Relaxed structures from a DFT study of these cases:
- S on As's site with added H near the interface of Al2O3 on As-terminated In0.5Ga0.5As(001)
- S on As's site near the interface of Al2O3 on As-terminated In0.5Ga0.5As(001)

They can include metastable forms and reference structures, such as a clean host or a free molecule. Learned potentials proposed many of the starting structures, and made any amorphous part.

A periodic cell (Al58As55Ga24H5In24O81S, charge +2), relaxed in r2SCAN:
248
Lattice="11.849 0 0 0 11.7451 0 -0.5169 -0.4714 31.2563" pbc="T T T"
As 0.91 0.708 0.234
As 4.141 4.706 0.237
As 7.96 2.057 0.275
As 8.113 7.731 0.271
As 10.649 4.829 0.423
H 5.251 5.726 0.434
As 0.673 6.492 0.53
As 3.46 9.331 0.651
As 9.596 9.689 0.657
In 11.804 2.74 1.565
In 5.791 8.715 1.559
Ga 2.642 11.451 1.606
In 5.722 2.925 1.7
Ga 8.523 -0.009 1.766
Ga 2.623 5.707 1.93
Ga 9.002 5.93 1.872
In 11.688 8.605 1.896
As 4.097 1.292 3.014
As 10.086 1.378 3.123
As 7.387 4.405 3.123
As 4.184 7.19 3.198
As 7.247 10.161 3.223
As 1.413 4.098 3.308
As 1.392 10.124 3.314
As 10.132 7.278 3.523
Ga 8.69 2.822 4.576
In 5.646 11.658 4.635
Ga 2.848 2.71 4.672
In 5.714 5.71 4.691
Ga 2.802 8.635 4.678
In 11.585 11.61 4.669
In 11.715 5.633 4.769
Ga 8.649 8.743 4.765
As 1.423 1.281 6.128
As 7.318 1.35 6.078
As 4.112 10.157 6.147
As 4.164 4.196 6.161
As 10.02 4.224 6.163
As 1.446 7.177 6.165
As 7.288 7.218 6.162
As 10.034 10.171 6.204
Ga 8.661 -0.099 7.583
In 5.763 2.766 7.626
In 11.679 2.767 7.574
Ga 2.789 5.695 7.578
Ga 8.673 5.747 7.59
In 11.66 8.649 7.602
In 5.713 8.703 7.61
Ga 2.749 11.584 7.628
As 10.06 1.319 9.044
As 4.133 7.175 9.036
As 4.138 1.317 9.1
As 1.405 4.263 9.053
As 7.326 4.282 9.088
As 10.034 7.202 9.088
As 1.393 10.115 9.104
As 7.314 10.174 9.075
In 11.622 -0.149 10.532
Ga 2.775 2.822 10.511
Ga 8.728 2.804 10.47
In 5.7 5.744 10.53
In 11.619 5.689 10.515
Ga 2.778 8.607 10.496
Ga 8.66 8.695 10.528
In 5.742 -0.132 10.574
As 1.371 1.391 11.943
As 7.389 1.395 11.996
As 10.063 4.177 12.025
As 1.4 7.131 11.96
As 7.278 7.204 12.021
As 4.171 10.046 11.959
As 9.998 10.169 12.025
As 4.118 4.3 12.059
Ga 2.779 -0.142 13.222
In 11.61 8.593 13.334
In 5.793 2.841 13.436
Ga 8.672 5.686 13.354
Ga 8.702 -0.037 13.508
Ga 2.689 5.711 13.52
In -0.153 2.79 13.558
In 5.743 8.673 13.564
As 1.301 10.25 14.619
As 4.212 1.211 14.7
As 10.047 7.053 14.794
S 7.35 4.335 15.013
As 3.997 7.229 14.976
As 7.381 10.239 14.96
As 10.105 1.381 15.12
As 1.405 4.208 15.133
Ga 8.929 8.741 16.167
Ga 2.666 8.981 16.164
Ga 2.912 2.518 16.271
In 5.589 -0.212 16.418
Ga 8.707 2.91 16.528
In 5.476 5.716 16.515
In 11.542 5.725 16.492
In -0.168 11.418 16.457
As 0.716 7.956 17.442
As 7.183 7.528 17.453
H 8.41 0.384 17.746
As 2.057 0.539 17.721
As 4.606 3.533 17.685
As 7.271 1.392 17.816
H 8.189 6.426 17.751
As 10.631 9.444 17.866
As 3.689 10.405 17.887
As 10.001 4.481 18.262
H 1.121 7.756 18.888
Al 3.052 3.971 19.397
O 9.652 -0.239 19.714
O 1.434 4.66 19.729
O 0.051 1.935 19.892
Al -0.122 3.727 19.867
O 6.861 5.907 19.867
Al 6.936 7.857 19.912
Al 8.621 5.718 19.989
Al 1.624 1.027 20.068
O 6.914 9.654 20.071
Al 7.478 1.765 20.28
O 4.588 0.346 20.364
O 2.807 2.437 20.394
O 8.772 7.495 20.423
Al 10.439 1.054 20.488
O 9.166 2.34 20.522
O 3.834 5.17 20.534
Al 8.375 10.657 20.464
O 6.069 2.788 20.737
Al 4.479 1.953 20.824
Al 5.708 10.863 20.753
Al 5.462 5.781 20.911
O 7.208 0.157 21.005
Al 2.14 5.838 21.03
O 5.439 7.564 21.049
O 1.196 -0.129 21.273
O 2.647 7.514 21.399
O 11.183 3.845 21.586
O 8.753 4.963 21.613
O 0.393 6.387 21.587
Al 9.866 8.237 21.68
O -0.285 8.896 21.836
O 9.134 9.864 21.852
Al 9.355 3.327 22.026
Al 4.133 8.34 22.032
O 4.779 10.041 22.063
O 10.553 0.761 22.263
O 6.231 5.149 22.422
Al 1.098 7.852 22.384
Al 0.681 10.404 22.372
O 4.341 2.708 22.499
Al 6.157 3.349 22.482
O 2 4.79 22.51
O 7.79 2.56 22.622
Al 0.188 4.999 22.638
Al 7.933 5.904 22.945
Al 2.737 3.308 22.984
O 9.316 7.155 23.002
O 1.975 9.394 23.018
Al 9.739 10.831 23.214
Al 11.43 1.856 23.361
O 1.262 2.458 23.382
Al 4.803 10.986 23.628
O 5.891 0.774 23.708
O 10.11 3.012 23.682
O 4.122 7.71 23.723
O 11.421 10.72 23.805
O 8.492 0.034 23.999
Al 7.484 1.486 24.009
O 1.242 7.308 24.085
O 3.552 0.519 24.168
O 7.108 7.088 24.213
O 6.109 3.155 24.314
O -0.391 5.17 24.327
O 8.31 4.85 24.402
O 6.16 10.054 24.409
Al 4.659 1.928 24.502
O 9.074 9.45 24.509
Al 8.827 7.726 24.633
Al 2.597 8.567 24.579
O 3.267 3.315 24.717
Al 5.418 7.187 24.798
Al 9.966 4.302 24.927
O 3.785 9.959 24.869
O -0.041 1.365 25.03
Al 7.752 10.469 24.994
Al 6.69 4.604 25.148
Al 1.492 2.346 25.303
O 5.144 5.486 25.305
Al 0.816 6.112 25.331
Al -0.141 -0.33 25.408
Al 3.032 -0.318 25.714
O 7.9 1.649 25.81
Al 3.638 4.639 25.895
O 1.362 10.714 25.93
O 2.466 5.88 25.953
O 9.585 6.96 25.961
Al 5.354 9.845 26.027
O 2.471 1.277 26.334
O 4.966 1.946 26.301
O 0.96 3.646 26.303
O 5.355 8.086 26.33
O 2.25 8.415 26.333
O 10.306 0.004 26.488
O 9.861 3.441 26.461
Al 9.536 1.646 26.613
O 7.151 10.243 26.624
Al 6.579 2.294 26.813
O 6.827 4.059 26.787
O 0.297 6.71 26.915
O 4.435 11.095 26.907
Al 10.58 7.54 27.271
O 11.154 9.237 27.272
Al 1.147 9.533 27.354
O 3.531 3.84 27.502
Al 2.142 6.959 27.504
Al 3.51 2.019 27.592
Al 1.105 3.639 28.036
Al 10.64 10.806 28.012
Al 5.218 7.598 28.065
O 3.847 6.499 28.249
Al 9.702 3.683 28.326
Al 7.72 9.988 28.292
O 9.395 1.905 28.381
Al 6.768 4.826 28.382
O 6.603 6.563 28.44
O 8.445 8.432 28.368
O 0.485 11.116 28.373
O 6.921 1.991 28.472
O 1.872 2.117 28.664
O 11.355 4.081 28.728
O 1.684 5.288 28.727
O 1.779 8.425 28.674
Al 4.768 11.192 28.68
O 8.477 4.89 28.781
O 4.711 9.134 28.8
O 9.072 11.088 28.757
O 4.476 1.314 28.938
O 10.354 6.734 28.858
Al 3.631 4.88 29.023
O 6.566 11.136 29.042
Al 8.456 6.835 29.12
Al 8.02 0.774 29.247
O 2.986 11.018 29.204
O 5.443 4.075 29.256
Al 1.561 0.435 29.375
Al -0.087 5.712 29.393
Al 3.065 9.254 29.601
Al 5.688 2.333 29.743
H 9.508 9.425 30.487

A periodic cell (Al58As55Ga24H5In24O81S, charge +2), relaxed in r2SCAN:
248
Lattice="11.849 0 0 0 11.7451 0 -0.5169 -0.4714 31.2563" pbc="T T T"
As 0.92 0.702 0.237
As 4.142 4.695 0.23
As 7.967 2.058 0.272
As 8.122 7.724 0.271
As 10.648 4.815 0.422
H 5.251 5.715 0.434
As 0.671 6.479 0.526
As 3.469 9.323 0.649
As 9.607 9.683 0.653
In 11.807 2.731 1.566
In 5.8 8.705 1.554
Ga 2.65 11.44 1.607
In 5.727 2.914 1.694
Ga 8.53 -0.016 1.757
Ga 2.625 5.694 1.922
Ga 9.007 5.92 1.873
In 11.695 8.593 1.896
As 4.107 1.278 3.015
As 10.092 1.364 3.121
As 7.39 4.392 3.123
As 4.191 7.174 3.188
As 7.259 10.15 3.216
As 1.421 4.085 3.305
As 1.402 10.108 3.315
As 10.139 7.267 3.525
Ga 8.696 2.807 4.573
In 5.66 11.64 4.632
Ga 2.854 2.694 4.669
In 5.715 5.694 4.687
Ga 2.816 8.614 4.673
In 11.592 11.595 4.664
In 11.723 5.619 4.766
Ga 8.655 8.733 4.764
As 1.432 1.262 6.125
As 7.33 1.331 6.078
As 4.134 10.129 6.142
As 4.17 4.176 6.163
As 10.03 4.205 6.158
As 1.46 7.154 6.164
As 7.292 7.203 6.157
As 10.046 10.156 6.205
Ga 8.677 -0.114 7.587
In 5.771 2.743 7.622
In 11.686 2.748 7.572
Ga 2.795 5.668 7.585
Ga 8.681 5.732 7.575
In 11.678 8.632 7.594
In 5.725 8.677 7.624
Ga 2.766 11.556 7.61
As 4.133 7.15 9.047
As 4.149 1.278 9.087
As 10.074 1.304 9.053
As 1.413 4.231 9.065
As 7.336 4.268 9.072
As 10.051 7.179 9.07
As 1.418 10.094 9.094
As 7.343 10.147 9.08
Ga 2.778 2.761 10.504
Ga 8.735 2.803 10.462
In 5.706 5.71 10.525
In 11.616 5.666 10.511
Ga 2.775 8.58 10.51
Ga 8.712 8.68 10.527
In 11.662 11.581 10.52
In 5.751 11.576 10.565
As 1.392 1.346 11.979
As 7.405 1.369 11.968
As 4.127 4.232 12.031
As 10.073 4.157 12.038
As 1.364 7.123 11.974
As 7.307 7.179 11.986
As 4.186 10.011 11.967
As 10.081 10.142 12.027
Ga 8.684 5.686 13.345
Ga 2.794 11.54 13.263
Ga 8.785 -0.026 13.447
In 5.766 2.737 13.423
Ga 2.653 5.63 13.444
In -0.203 8.596 13.449
In 5.818 8.664 13.538
In -0.142 2.768 13.578
As 4.15 1.195 14.764
As 4.016 7.15 14.839
As 1.403 10.202 14.763
As 9.97 7.066 14.863
As 7.447 10.285 14.872
S 7.333 4.294 15.003
As 10.12 1.354 15.127
As 1.404 4.21 15.142
In 5.174 5.306 16.219
Ga 8.89 8.813 16.219
Ga 2.826 8.857 16.25
In 5.657 -0.204 16.365
Ga 2.738 2.402 16.375
Ga 8.724 2.895 16.535
In 11.55 5.752 16.485
In -0.106 11.481 16.565
H 6.264 6.782 17.167
As 0.757 7.956 17.492
As 6.686 8.208 17.573
As 2.106 0.464 17.749
As 4.555 3.351 17.725
H 8.447 0.374 17.771
As 7.3 1.372 17.824
As 4.598 9.632 17.845
As 10.647 9.449 17.904
As 9.975 4.529 18.238
H 1.079 7.686 18.947
Al 3.02 3.956 19.409
O 9.651 -0.232 19.741
O 1.417 4.675 19.721
O 6.867 5.952 19.788
O 0.015 1.975 19.924
Al -0.153 3.757 19.864
Al 1.581 1.048 20.03
Al 8.619 5.735 19.98
Al 6.936 7.882 19.973
O 6.962 9.663 20.198
O 4.581 0.34 20.325
Al 7.469 1.784 20.292
O 2.787 2.449 20.438
O 8.778 7.507 20.416
Al 10.431 1.07 20.51
O 9.157 2.359 20.522
O 3.832 5.184 20.492
Al 8.382 10.695 20.536
O 6.048 2.799 20.724
Al 5.697 10.862 20.742
Al 4.464 1.936 20.821
Al 5.472 5.779 20.863
O 7.191 0.19 21.024
Al 2.142 5.854 21.019
O 5.463 7.549 21.098
O 1.159 -0.105 21.258
O 2.659 7.525 21.403
O 11.157 3.892 21.583
O 8.729 4.979 21.599
O 0.403 6.406 21.584
Al 9.876 8.249 21.68
O -0.278 8.906 21.837
O 9.16 9.876 21.888
Al 9.347 3.349 22.024
Al 4.145 8.341 22.042
O 4.768 10.051 22.064
O 10.53 0.776 22.286
O 6.229 5.153 22.384
Al 1.108 7.868 22.385
Al 0.681 10.422 22.366
O 4.343 2.693 22.503
Al 6.146 3.357 22.473
O 2.004 4.792 22.491
O 7.779 2.569 22.613
Al 0.193 5.017 22.633
Al 7.92 5.917 22.938
Al 2.727 3.296 22.953
O 9.31 7.165 22.997
O 1.972 9.411 23.021
Al 9.75 10.841 23.247
Al 11.416 1.87 23.373
O 1.246 2.468 23.38
Al 4.802 10.991 23.629
O 5.891 0.777 23.719
O 10.1 3.033 23.681
O 4.117 7.723 23.734
O 11.435 10.738 23.816
O 8.486 0.037 24.01
Al 7.483 1.493 24.004
O 1.247 7.316 24.085
O 3.548 0.527 24.163
O 7.103 7.097 24.21
O 6.103 3.169 24.306
O -0.386 5.183 24.324
O 8.303 4.863 24.392
O 6.157 10.052 24.41
Al 4.654 1.938 24.491
O 9.078 9.455 24.534
Al 8.827 7.73 24.632
Al 2.596 8.579 24.58
O 3.256 3.323 24.7
Al 5.415 7.196 24.801
Al 9.963 4.326 24.924
O 3.784 9.971 24.875
O -0.052 1.391 25.046
Al 7.745 10.472 24.999
Al 6.688 4.611 25.146
Al 1.494 2.369 25.295
O 5.143 5.494 25.299
Al 0.822 6.117 25.331
Al -0.132 -0.308 25.417
Al 3.032 -0.304 25.712
O 7.902 1.667 25.805
Al 3.635 4.643 25.883
O 1.365 10.73 25.94
O 2.474 5.895 25.953
O 9.589 6.955 25.956
Al 5.348 9.853 26.029
O 2.469 1.294 26.328
O 4.964 1.959 26.294
O 0.966 3.669 26.299
O 5.355 8.094 26.333
O 2.247 8.428 26.334
O 10.306 0.012 26.489
O 9.862 3.459 26.457
Al 9.541 1.66 26.604
O 7.142 10.255 26.629
Al 6.578 2.303 26.808
O 6.827 4.069 26.784
O 0.301 6.714 26.916
O 4.433 11.109 26.909
Al 10.584 7.544 27.265
O 11.155 9.242 27.272
Al 1.147 9.543 27.357
O 3.532 3.849 27.495
Al 2.147 6.971 27.501
Al 3.511 2.029 27.586
Al 1.107 3.647 28.032
Al 10.637 10.812 28.009
Al 5.221 7.607 28.066
Al 9.703 3.694 28.32
O 3.848 6.51 28.254
Al 7.716 9.997 28.294
O 9.396 1.915 28.374
Al 6.769 4.834 28.379
O 6.604 6.57 28.44
O 8.44 8.44 28.368
O 0.481 11.123 28.376
O 6.92 2 28.468
O 1.87 2.124 28.66
O 11.357 4.09 28.725
O 1.689 5.293 28.727
O 1.781 8.434 28.676
Al 4.768 11.203 28.681
O 8.478 4.899 28.779
O 4.714 9.144 28.799
O 9.071 11.095 28.757
O 4.475 1.324 28.935
O 10.356 6.743 28.855
Al 3.631 4.887 29.017
O 6.565 11.147 29.045
Al 8.457 6.842 29.116
Al 8.023 0.784 29.24
O 2.987 11.025 29.208
O 5.444 4.084 29.253
Al 1.562 0.442 29.374
Al -0.081 5.722 29.383
Al 3.068 9.261 29.601
Al 5.688 2.342 29.739
H 9.523 9.411 30.483

A periodic cell (Al58As55Ga24H5In24O81S, charge +1, net moment 1 μB), relaxed in r2SCAN:
248
Lattice="11.849 0 0 0 11.7451 0 -0.5169 -0.4714 31.2563" pbc="T T T"
As 0.899 0.7 0.219
As 4.126 4.688 0.231
As 7.962 2.05 0.29
As 8.095 7.718 0.261
As 10.614 4.786 0.41
H 5.235 5.702 0.463
As 0.638 6.455 0.524
As 3.438 9.312 0.647
As 9.577 9.672 0.656
In 11.773 2.711 1.568
In 5.763 8.689 1.561
Ga 2.612 11.427 1.605
In 5.693 2.893 1.694
Ga 8.502 11.712 1.764
Ga 2.591 5.676 1.92
Ga 8.97 5.9 1.855
In 11.658 8.568 1.893
As 4.066 1.264 3.005
As 10.06 1.345 3.119
As 7.351 4.38 3.109
As 4.151 7.157 3.185
As 7.221 10.136 3.214
As 1.383 4.069 3.3
As 1.357 10.094 3.301
As 10.096 7.243 3.512
Ga 8.651 2.791 4.559
In 5.611 11.625 4.629
Ga 2.811 2.677 4.668
In 5.674 5.674 4.683
Ga 2.766 8.602 4.663
In 11.551 11.571 4.667
In 11.676 5.597 4.764
Ga 8.612 8.706 4.759
As 1.385 1.246 6.116
As 7.281 1.323 6.058
As 9.976 4.182 6.141
As 1.407 7.147 6.144
As 7.246 7.182 6.148
As 4.072 10.121 6.127
As 4.124 4.162 6.152
As 9.996 10.133 6.193
In 5.722 2.728 7.619
In 11.625 2.723 7.561
Ga 2.74 5.662 7.566
Ga 8.627 5.699 7.573
In 11.62 8.607 7.595
In 5.665 8.664 7.597
Ga 2.71 11.545 7.615
Ga 8.62 11.614 7.568
As 10.015 1.277 9.035
As 1.34 4.232 9.021
As 4.083 7.14 9.018
As 7.268 10.145 9.039
As 4.093 1.277 9.076
As 7.28 4.245 9.076
As 9.992 7.144 9.053
As 1.352 10.078 9.085
Ga 2.71 2.787 10.468
Ga 8.678 2.761 10.467
In 11.56 5.639 10.517
In 5.644 5.705 10.521
Ga 2.729 8.57 10.49
Ga 8.615 8.649 10.472
In 11.582 11.55 10.528
In 5.703 11.578 10.558
As 1.331 1.359 11.916
As 1.344 7.091 11.944
As 4.126 10.017 11.937
As 7.339 1.348 11.981
As 10.001 4.138 12.023
As 4.028 4.257 12.005
As 7.222 7.2 11.967
As 9.955 10.084 11.97
Ga 2.743 -0.165 13.211
Ga 8.566 5.662 13.316
In 11.552 8.538 13.337
In 5.707 2.816 13.379
Ga 8.682 -0.118 13.458
Ga 2.623 5.662 13.509
In -0.217 2.716 13.552
In 5.694 8.643 13.552
As 1.27 10.206 14.588
As 4.176 1.179 14.698
S 7.154 4.393 14.839
As 9.977 6.988 14.78
As 3.933 7.205 14.947
As 7.332 10.205 14.939
As 10.054 1.255 15.045
As 1.335 4.164 15.121
Ga 8.876 8.697 16.145
Ga 2.629 8.962 16.148
Ga 2.872 2.497 16.265
In 5.585 -0.212 16.442
Ga 8.753 2.987 16.414
In 5.44 5.702 16.448
In -0.201 11.375 16.413
In 11.47 5.678 16.513
As 0.678 7.927 17.401
As 7.147 7.492 17.456
H 8.43 0.4 17.689
As 2.014 0.521 17.713
As 4.583 3.529 17.659
H 8.143 6.375 17.725
As 7.295 1.41 17.756
As 10.592 9.413 17.827
As 3.654 10.39 17.871
As 10.04 4.52 18.397
H 1.082 7.726 18.848
Al 3.091 3.992 19.411
O 9.692 -0.2 19.717
O 1.489 4.686 19.78
O 0.08 1.982 19.92
Al -0.086 3.786 19.929
O 6.935 5.929 19.922
Al 6.977 7.869 19.921
Al 8.71 5.76 20.046
Al 1.64 1.054 20.066
O 6.949 9.671 20.072
Al 7.501 1.777 20.201
O 4.614 0.357 20.368
O 2.842 2.449 20.4
Al 8.411 10.686 20.448
Al 10.46 1.104 20.49
O 8.801 7.549 20.456
O 9.17 2.365 20.553
O 3.888 5.181 20.559
O 6.111 2.797 20.744
Al 5.747 10.884 20.748
Al 4.516 1.966 20.822
Al 5.516 5.798 20.931
O 7.241 0.186 20.989
Al 2.19 5.854 21.06
O 5.474 7.581 21.063
O 1.221 -0.098 21.284
O 2.681 7.535 21.416
O 0.432 6.396 21.619
O 11.244 3.814 21.676
O 8.809 4.991 21.674
Al 9.89 8.284 21.706
O -0.252 8.919 21.843
O 9.169 9.917 21.859
Al 4.172 8.361 22.037
Al 9.371 3.34 22.063
O 4.817 10.063 22.068
O 10.572 0.803 22.276
Al 1.127 7.873 22.393
Al 0.712 10.428 22.375
O 4.38 2.72 22.505
Al 6.193 3.361 22.491
O 6.266 5.165 22.453
O 2.053 4.825 22.554
O 7.819 2.6 22.678
Al 0.235 5.019 22.679
Al 2.784 3.33 22.994
Al 7.967 5.931 22.975
O 9.347 7.193 23.026
O 2.003 9.419 23.026
Al 9.778 10.917 23.191
Al -0.383 1.921 23.35
O 1.31 2.486 23.398
Al 4.836 11.009 23.63
O 5.925 0.793 23.735
O 10.12 3.029 23.733
O 4.151 7.737 23.734
O 11.448 10.747 23.802
O 8.522 0.068 24.018
Al 7.512 1.515 24.038
O 1.267 7.34 24.102
O 3.581 0.542 24.177
O 7.136 7.122 24.231
O 6.122 3.177 24.338
O 8.332 4.887 24.444
O -0.362 5.194 24.362
O 6.19 10.071 24.413
Al 4.69 1.948 24.517
O 9.109 9.48 24.529
Al 8.857 7.762 24.65
Al 2.627 8.595 24.582
O 3.306 3.334 24.733
Al 5.447 7.216 24.808
O 3.815 9.985 24.875
O -0.007 1.393 25.018
Al 9.986 4.33 24.956
Al 7.784 10.492 24.992
Al 6.707 4.627 25.162
Al 1.524 2.365 25.307
O 5.165 5.518 25.321
Al 0.838 6.151 25.349
Al -0.114 -0.297 25.4
Al 3.058 -0.297 25.718
O 7.926 1.674 25.838
Al 3.662 4.663 25.904
O 1.385 10.736 25.927
O 2.485 5.901 25.969
O 9.614 6.988 25.976
Al 5.384 9.873 26.03
O 2.496 1.294 26.347
O 4.991 1.954 26.32
O 0.993 3.654 26.319
O 5.378 8.116 26.342
O 2.28 8.44 26.338
O 10.347 0.044 26.5
O 9.886 3.471 26.494
Al 9.564 1.678 26.63
O 7.178 10.274 26.626
Al 6.601 2.316 26.832
O 6.835 4.08 26.802
O 0.322 6.739 26.939
O 4.455 11.109 26.92
Al 10.599 7.573 27.285
O 11.179 9.265 27.283
Al 1.172 9.558 27.353
O 3.563 3.861 27.511
Al 2.172 6.987 27.512
Al 3.538 2.039 27.599
Al 1.131 3.655 28.048
Al 10.674 10.84 28.017
Al 5.241 7.625 28.073
O 3.872 6.523 28.262
Al 7.75 10.013 28.289
O 9.421 1.925 28.404
Al 9.725 3.704 28.358
Al 6.786 4.848 28.392
O 6.624 6.585 28.437
O 8.467 8.453 28.37
O 0.523 11.139 28.373
O 6.947 2.021 28.492
O 1.901 2.137 28.679
O -0.465 4.105 28.74
O 1.712 5.31 28.733
O 1.803 8.452 28.677
Al 4.794 11.212 28.69
O 8.495 4.917 28.787
O 4.735 9.156 28.819
O 9.101 11.11 28.761
O 4.502 1.334 28.947
O 10.373 6.759 28.867
Al 3.655 4.901 29.031
O 6.594 11.157 29.044
Al 8.472 6.854 29.119
O 3.017 11.042 29.228
Al 8.045 0.794 29.258
O 5.465 4.103 29.277
Al 1.589 0.455 29.386
Al -0.054 5.744 29.376
Al 3.086 9.275 29.612
Al 5.707 2.357 29.759
H 9.493 9.413 30.488

A periodic cell (Al58As55Ga24H5In24O81S, charge +1, net moment 1 μB), relaxed in r2SCAN:
248
Lattice="11.849 0 0 0 11.7451 0 -0.5169 -0.4714 31.2563" pbc="T T T"
As 0.897 0.681 0.207
As 4.117 4.663 0.222
As 8.086 7.7 0.249
As 7.964 2.037 0.298
As 10.59 4.743 0.393
H 5.223 5.672 0.486
As 0.612 6.418 0.509
As 3.422 9.285 0.639
As 9.567 9.65 0.652
In 11.752 2.676 1.56
In 5.746 8.659 1.551
Ga 2.593 11.395 1.603
In 5.673 2.857 1.684
Ga 8.951 5.865 1.838
Ga 8.485 11.683 1.753
Ga 2.567 5.639 1.901
In 11.64 8.527 1.886
As 4.046 1.229 3.003
As 10.041 1.307 3.11
As 7.328 4.343 3.1
As 4.127 7.118 3.167
As 7.204 10.103 3.202
As 1.361 4.036 3.287
As 1.335 10.055 3.295
As 10.071 7.204 3.503
Ga 8.626 2.747 4.545
Ga 2.745 8.555 4.65
In 5.59 11.58 4.619
Ga 2.782 2.641 4.658
In 5.64 5.63 4.667
Ga 8.582 8.665 4.748
In 11.521 11.527 4.656
In 11.65 5.555 4.752
As 1.349 1.209 6.1
As 7.26 1.275 6.05
As 4.091 4.123 6.144
As 9.95 4.132 6.123
As 1.384 7.099 6.135
As 7.209 7.139 6.131
As 4.056 10.066 6.112
As 9.966 10.091 6.184
Ga 8.59 5.645 7.539
In 5.688 2.677 7.596
In 11.588 2.677 7.558
Ga 2.706 5.614 7.569
In 5.631 8.603 7.603
In 11.591 8.559 7.574
Ga 2.679 11.492 7.572
Ga 8.591 11.564 7.568
As 4.051 1.215 9.032
As 9.98 1.232 9.041
As 1.302 4.182 9.027
As 7.24 4.201 9.047
As 4.038 7.09 9.037
As 9.962 7.077 9.01
As 1.33 10.035 9.05
As 7.249 10.078 9.04
Ga 2.673 2.703 10.441
Ga 8.604 8.556 10.45
Ga 8.624 2.727 10.451
In 5.607 5.636 10.517
In 11.515 5.605 10.51
Ga 2.671 8.536 10.493
In 5.639 11.507 10.515
In 11.579 11.502 10.502
As 1.318 1.286 11.93
As 7.261 1.287 11.923
As 7.193 7.136 11.95
As 4.08 9.97 11.942
As 10.005 9.963 11.914
As 9.955 4.099 12.01
As 3.98 4.162 11.969
As 1.261 7.086 11.955
Ga 8.535 5.617 13.323
Ga 2.71 11.51 13.262
Ga 8.642 11.483 13.253
In 5.59 2.675 13.375
Ga 2.549 5.589 13.421
In 11.596 2.672 13.517
In 11.538 8.511 13.488
In 5.652 8.573 13.531
As 4.069 1.119 14.819
As 9.965 1.081 14.799
S 7.048 4.307 14.772
As 3.902 7.059 14.844
As 1.365 10.139 14.77
As 7.325 10.172 14.813
As 9.843 6.978 14.868
As 1.224 4.221 15.056
Ga 8.651 2.851 15.94
H 9.722 3.977 15.871
Ga 2.747 2.649 16.23
Ga 8.688 8.676 16.231
Ga 2.798 8.782 16.254
In 5.708 -0.223 16.407
In 11.493 11.354 16.386
In 5.39 5.721 16.508
In 11.361 5.665 16.578
As 0.681 7.907 17.451
As 6.565 7.904 17.518
H 8.552 0.509 17.636
As 1.595 0.934 17.599
As 7.415 1.517 17.65
As 4.548 3.519 17.626
As 10.539 9.384 17.846
As 4.658 9.524 17.822
As 10.039 4.54 18.515
H 0.974 7.67 18.919
Al 3.111 4.013 19.419
O 9.706 -0.143 19.722
O 1.525 4.713 19.816
O 6.998 5.966 19.897
Al 6.994 7.893 19.942
O 0.092 2.048 20.007
Al -0.074 3.861 19.993
Al 1.638 1.104 20.06
Al 7.53 1.85 20.147
Al 8.773 5.81 20.091
O 7.017 9.685 20.141
O 4.593 0.36 20.274
O 2.868 2.457 20.384
Al 10.469 1.157 20.51
O 8.826 7.601 20.462
Al 8.431 10.742 20.47
O 9.182 2.412 20.58
O 3.931 5.198 20.553
O 6.117 2.823 20.715
Al 5.732 10.88 20.658
Al 4.536 1.956 20.801
O 7.215 0.249 20.878
Al 5.568 5.811 20.91
Al 2.235 5.878 21.077
O 5.524 7.583 21.107
O 1.247 -0.103 21.23
O 2.712 7.563 21.42
O 0.469 6.414 21.634
O 8.836 5.033 21.717
Al 9.902 8.337 21.718
O 11.279 3.826 21.762
O -0.23 8.943 21.837
O 9.207 9.983 21.874
Al 4.21 8.38 22.035
O 4.829 10.097 22.039
Al 9.376 3.379 22.098
O 10.595 0.85 22.293
O 6.291 5.178 22.443
Al 1.15 7.901 22.391
Al 0.735 10.453 22.358
O 4.403 2.72 22.489
Al 6.201 3.377 22.48
O 2.1 4.857 22.578
O 7.823 2.626 22.68
Al 0.279 5.059 22.718
Al 2.821 3.352 22.999
Al 7.977 5.968 22.997
O 9.359 7.239 23.033
O 2.019 9.447 23.026
Al 9.818 10.986 23.195
Al -0.365 2 23.344
O 1.347 2.511 23.4
Al 4.861 11.028 23.61
O 5.949 0.811 23.736
O 4.169 7.766 23.737
O 10.106 3.055 23.775
O -0.367 10.781 23.794
O 8.538 0.102 24.017
Al 7.529 1.55 24.047
O 1.283 7.366 24.104
O 3.603 0.562 24.169
O 7.153 7.16 24.238
O 6.132 3.197 24.336
O -0.34 5.221 24.391
O 6.209 10.087 24.399
Al 4.714 1.961 24.522
O 8.337 4.922 24.467
O 9.139 9.515 24.549
Al 2.647 8.623 24.577
O 3.34 3.352 24.736
Al 8.879 7.799 24.659
Al 5.464 7.243 24.811
O 3.838 10.01 24.867
O 0.014 1.433 25.008
Al 9.993 4.372 24.983
Al 7.801 10.518 24.979
Al 6.713 4.641 25.168
Al 1.55 2.386 25.306
O 5.18 5.545 25.321
Al -0.085 -0.257 25.389
Al 0.854 6.191 25.365
Al 3.08 -0.277 25.711
O 7.946 1.701 25.846
Al 3.678 4.686 25.905
O 1.406 10.76 25.921
O 2.501 5.925 25.978
O 9.643 7.005 25.972
Al 5.403 9.897 26.019
O 2.52 1.312 26.345
O 5.016 1.959 26.324
O 1.026 3.669 26.328
O 5.393 8.143 26.345
O 2.297 8.462 26.334
O 10.38 0.079 26.497
O 9.901 3.505 26.516
Al 9.588 1.71 26.632
O 7.192 10.302 26.615
Al 6.62 2.331 26.843
O 6.836 4.096 26.809
O 4.468 11.12 26.923
O 0.34 6.764 26.964
Al 10.608 7.603 27.293
O 11.198 9.29 27.285
Al 1.191 9.581 27.346
O 3.593 3.879 27.512
Al 2.199 7.014 27.515
Al 3.562 2.055 27.598
Al 10.7 10.869 28.01
Al 1.152 3.667 28.055
Al 5.259 7.648 28.073
O 3.892 6.545 28.268
Al 7.774 10.032 28.273
O 9.442 1.939 28.412
Al 9.742 3.721 28.382
Al 6.798 4.866 28.395
O 6.64 6.604 28.429
O 8.488 8.468 28.353
O 0.552 11.161 28.366
O 6.969 2.046 28.505
O 1.925 2.151 28.685
O -0.443 4.125 28.743
O 1.738 5.325 28.735
O 1.825 8.477 28.673
Al 4.816 11.226 28.69
O 8.508 4.938 28.787
O 4.755 9.175 28.83
O 9.124 11.124 28.753
O 4.525 1.35 28.945
O 10.384 6.779 28.869
Al 3.673 4.917 29.031
O 6.618 11.173 29.035
Al 8.483 6.869 29.11
O 3.044 11.061 29.247
Al 8.066 0.807 29.257
O 5.483 4.125 29.291
Al -0.028 5.772 29.349
Al 1.612 0.469 29.389
Al 3.104 9.293 29.616
Al 5.721 2.375 29.765
H 9.481 9.397 30.484
